Crystal, System, Theory, Remark, Distance from the projectile to its nearest atom (at 1.2 fs) [Å], Distance from the projectile to its nearest atom (at 7.1 fs) [Å], Distance from the projectile to its nearest atom (at 13 fs) [Å], Distance from the projectile to its nearest atom (at 19 fs) [Å], Distance from the projectile to its nearest atom (at 25.5 fs) [Å], Distance from the projectile to its nearest atom (at 28.7 fs) [Å]
pristine MgO(100), "one impact of a neutral 25 eV Ar atom, normal incidence, on a line 1.09 Å from O and 1.11 Å from Mg, both at the top, slab at 0 K, depth measured down from the highest host atom, negative above it", r²SCAN molecular dynamics, "one trajectory, not a mean", 4.02, 3.40, 2.79, 2.23, 1.77, 1.67